First-principles data

clean W(110), one impact of a neutral 75 eV Ar atom, incident perpendicular to a 0 K slab, targeted 0.1 Å from the uppermost W atom, undeflected path passing 0.10 Å from a top W atom and 1.48 Å from one 2.1 Å below the top, depths positive below and negative above the uppermost host atom
functional: r²SCAN molecular dynamics
remark: one trajectory, not a mean
slab kinetic energy at 21.7 fs: 33.37 eV
slab kinetic energy at 27.2 fs: 37.90 eV
slab kinetic energy at 32.3 fs: 33.12 eV
slab kinetic energy at 37.3 fs: 27.05 eV
slab kinetic energy at 42.3 fs: 23.21 eV
slab kinetic energy at 86.8 fs: 17.06 eV

β-Ga2O3 (space group C2/m), Sn-on-Ga substitution paired with an O vacancy, 4 O around the Ga site (mean 1.84 Å) and 3 Ga around the O site (mean 1.91 Å), M = 1 μ_B for charge +2, 0 μ_B for charge +1, charge +2 in its metastable form
functional: HISS
remark: one charge is never the lowest (negative U); the pair isn't bound at some charges
mass-weighted displacement ΔQ between charge states +2 and +1: 3.43 amu^½ Å
maximum ionic displacement between the +2 and +1 charge states: 0.25 angstrom